Calculated properties

[SCAN] monoclinic GaSeCl [P2_1/m]: computed minimum direct energy gap = 2.853 eV
[revTPSS] Mg4Cd2TeSe5 [P1]: hole conductivity effective mass (directional harmonic mean) = 0.456 m_0
[vdW-DF-cx] cubic SnAlPd [F-43m]: electronic DOS in a window of about ±0.4 eV centered on the Fermi energy = 0.323 states/eV per atom
[PBEsol+DMFT] orthorhombic RuNb [Pmmn]: maximum PM-phase persistent d-shell moment = 0.138 Bohr magnetons, maximum instantaneous local moment of a d shell = 1.732 Bohr magnetons, m*/m_band = 1.160